monoclinic NbOI2 (C2, #5), freestanding sheet, 1-layer slab; HSE06@PBE; calculated smallest direct gap 1.920 eV
tetragonal HfO2 (100), 5.4 Å thick; revPBE; calculated smallest direct gap 2.713 eV; vs expt.: bulk HfO2 (phase not stated): smallest direct gap 5.9 eV
trigonal MgHg2S2Se (11-20) (P3m1, #156), 6.3 Å thick; PBE; calculated smallest direct gap 1.413 eV
monoclinic Cd3Zn2S2Se3 (010) (Cm, #8), 8.3 Å thick; PBE; calculated smallest direct gap 1.627 eV